Simulation summary

HISS predicts that a vacancy–Sn defect pair (V_O–Sn_Si) in α-quartz silicon dioxide (#154) (net spin 0 μB at charge 0 and 1 μB at charge -1) (remark: this method missed its lab check) has an E(0/−1) - E_VBM of 7.31 eV and an E_CBM - E(0/−1) of 1.67 eV.
r2SCAN-D4//ωB97X-D3(BJ) gives the gas-phase dissociation MgCl(NHMe) → Mg(NHMe) + Cl (remark: not checked against measurements) a BDE at 0 K of 4.76 eV.